Computed values

Crystal; Space group; Functional; Lowest optical phonon frequency at Γ (imaginary shown as negative) [cm⁻¹]
BaPbC4N4S4; C2; DFT-PBEsol; 23.24